Simulation summary

cubic zinc indium sulfide (space group Fd-3m), bands: hse06, direction: fastest, kelvin: 300, field: 26, length: 50 by ensemble Monte Carlo (on r2SCAN's valleys corrected by HSE06) -> mean electron velocity over the first 50 nm of travel (E = 26 kV/cm) 0.92 10⁷ cm/s, electron mobility parallel to the electric field (Monte Carlo) 550 cm²/Vs